DFT results

## Pb4Cd2O4BrCl3 [P1]
r2SCAN+rVV10 results
direction-averaged hole mass m_h (harmonic mean): 1.281 mₑ
alloy formation enthalpy from the C2/m parent compounds Pb2CdO2Cl2 and Pb2CdO2Br2: 1.480 meV per atom

## CoPt [P4/nmm]
PET-OMat-S (machine-learned potential) results
lowest zone-centre optic mode frequency (negative when imaginary): 85.50 1/cm

## SrLa5Ag6, (010)-oriented slab, ~8 Å thick ({110} of the parent cubic lattice), outermost Ag replaced by Au
HSE06 results
electronic density of states near the Fermi level (within about 0.2 eV): 0.746 states/eV per atom

## Sc4RuCo [I422]
r2SCAN results
electronic density of states near the Fermi level (within about 0.2 eV): 0.925 states/eV per atom

## CaIrO4 [P21/c], (010) facet, 5.1 Å slab
PBEsol results
E_surf: 1.0 J m-2

## MnFe3PtNi3 [Imm2], (100) surface, 8.9 Å film
r2SCAN results
E_surf: 2.2 J m-2

## BaScAs [P4/nmm], (101) facet, 15.9 Å slab
HISS results
calculated band gap: 0.0 eV

## CsTlTe [P3m1]
r2SCAN+SOC results
V/N: 46 Å³ per atom